DFT results

DFT (r2SCAN) gives zinc blende WC a calculated density of 12.65 g/cm³, a mean nearest-neighbour (NN) spacing of 2.029 Å, a cell parameter a of 4.685 Å and a min. NN distance for W of 2.029 Å. As measured, WC (hexagonal, P-6m2) has a density of 15.8 g/cm³ (X-ray density).
DFT (r2SCAN) gives Ni5Cu4In2Sb (space group P3m1, trigonal) a calculated density of 9.389 g/cm³, a mean nearest-neighbour (NN) spacing of 2.548 Å, a cell parameter a of 4.215 Å, a c-axis length of 10.33 Å and a mean distance between the In site and its first-shell neighbors of 2.688 Å.